Simulation summary

r2SCAN run on Co2HfPd in P4/mmm finished: bandgap calculated with spin–orbit coupling (SOC) = 0.00 eV